Calculated properties

CH3CHCH2/D0_23-ZrAl3(110) (Al-terminated)
functional: rev-vdW-DF2
shortest bond from adsorbate C to surface Al: 2.00 Å
longest C-H bond length within the adsorbate: 1.11 Å
C-C bond length within the adsorbate: 1.53 Å

CCC adsorbed on Al/Cu-terminated θ-CuAl2(101)
functional: rev-vdW-DF2
remark: the surface itself rearranges
shortest bond from adsorbate C to surface Al: 1.96 Å
shortest bond from adsorbate C to surface Cu: 2.10 Å
longest C-C bond length within the adsorbate: 1.37 Å